Simulation summary

[PBE+D3(BJ)] W2Mo2SeTe7 [Pm], neutral Te vacancy (site 6 of 7), 24-atom cell: avg. 1NN radial relaxation around the defect (+ outward, − inward) = 0.114 Å, largest displacement magnitude among host-lattice atoms = 0.145 Å
[optB88-vdW] GaInS₃ [#161], (112̄0) facet, 12.7-Å-thick slab (remark: doubtful: it includes the strain energy of another functional's geometry): specific surface energy = 0.34 J m-2
[r2SCAN+rVV10] PbBr₂, 2D slab: ionization energy = 7.27 eV
[DFT (PBEsol)] Zn₄Mg₃S₃Se₄ [#44], P-on-Se substitution (site 4 of 4), 12.5% P substitution: length of lattice vector a = 3.936 Å, b-axis lattice constant = 3.938 Å, c-axis lattice parameter = 40.19 Å, mean dopant-site bond length (CN = 4) = 2.330 Å, change in cell volume per atom = -0.988 %
[DFT (PBE)] chalcopyrite GaCuS₂, (110) facet, 9.4-Å-thick slab (remark: doubtful: it includes the strain energy of another functional's geometry): specific surface energy = 0.42 J m-2
[PET-OMat-S (machine-learned potential)] Mo₂Ta₄SiCN₄ [#44]: volume = 12.4 Å3/atom
[DFT (PBEsol)] wolframite NbInO₄, (001) facet, 5.1-Å-thick slab: ionization energy = 6.95 eV
[DFT (PBE)] In₂NS [#166]: DOS near E_F (about ±0.4 eV) = 0.249 states/eV per atom
[DFT (PBE)] SnMgN₂ [#156], neutral N-site vacancy (next to 1 Mg and 3 Sn), -2% biaxial strain in the (0001) plane, 36-atom supercell: avg. 1NN radial relaxation around the defect (+ outward, − inward) = -0.025 Å, largest displacement magnitude among host-lattice atoms = 0.132 Å
[DFT (PBEsol)] Cd3HgZnTe5 [Cm]: volume = 32.9 Å3/atom
[r2SCAN+SOC] SnZr₃ [#225]: DOS near E_F (about ±0.4 eV) = 1.130 states/eV per atom
[BLYP] ZrTiN2 [R-3m], neutral Zr-on-Ti antisite, 28-atom cell: DOS near E_F (about ±0.4 eV) = 0.400 states/eV per atom